PBEsol predicts that BaAg2SnSe3Te (P1) has a volume of 28.5 Å³ per atom.